[PET-OMAD-S (machine-learned potential)] Na2MgCdAs2 (space group P-4m2): softest optical mode frequency at q = 0 (negative if unstable) = 82.52 cm-1
[DFT (r2SCAN)] orthorhombic Li2SnSe3 (space group Imm2): softest optical mode frequency at q = 0 (negative if unstable) = 51.13 cm-1
[DFT (r2SCAN)] orthorhombic CsNO3 (space group Pmmn): softest optical mode frequency at q = 0 (negative if unstable) = 42.97 cm-1, mean clamped-ion dielectric constant = 2.404, polarization-averaged long-wavelength refractive index = 1.551 [measured: CsNO3 (hexagonal, P31): refractive index = 1.55]
[optB88-vdW] orthorhombic BFCl2 (space group Cmcm), at 3 gigapascals: softest optical mode frequency at q = 0 (negative if unstable) = 67.62 cm-1